First-principles data

GGA-PBE gives VRuO4 (Cmmm) (+2.4% uniaxial strain along [001]) a longest distance from V to its first shell of neighbours of 1.922 Å and a mean transverse strain of -0.761 %.